Calculated properties

Formula  Case  Method  Remark  Transition-state energy relative to the gas-phase reactant [eV]
CH3CH2OH* dissociation to CH3CHOH* + H* on (CH3)3CN/Mo(110) with 2.9 (CH3)3CN species/nm²  1.75 nm² of surface per periodic cell  RPBE//rev-vdW-DF2  any barrier to entering the layer is left out  1.63
reaction HCOOH* → HCOO* + H* on Ru(0001) precovered with 1.3 COD per nm²  1.59 nm² cell, cod: 1,5-cyclooctadiene  r²SCAN+rVV10//rev-vdW-DF2  the same calculation in rev-vdW-DF2 missed its lab check on clean surfaces' barriers; any barrier to entering the layer is left out  -0.69